| Formula | Case | Functional | Remark | Shortest S-Ir bond length between adsorbate and surface [Å] |
|---|---|---|---|---|
| H₂S adsorbed on the clean Ir(111) surface | associative (non-dissociative) adsorption at 0.98 nm⁻² | vdW-DF2 | at best metastable, as a reacted form is lower in r2SCAN+rVV10 | 2.43 |